At the PBE+D4 level, monoclinic CaCdCl4 [P2/m, monoclinic] shows a formation energy from the elements of -1.87 eV per atom.
According to PET-OMAD-S (machine-learned potential), rhombohedral Sn2SSe [R-3m, rhombohedral] ((10-10)-plane biaxial strain: -1%) has a volume per atom of 24.7 Å³/atom.
At the DFT (PBEsol) level, trigonal LaYO3 [P3m1, trigonal] shows a calculated min. direct gap of 4.352 eV.
According to PBE+D3(BJ), orthorhombic CdSn2CuO4 [Pmm2, orthorhombic] (P = 6 GPa) has a mean density of states in a window of roughly ±0.2 eV centred on EF of 0.491 states/eV per atom.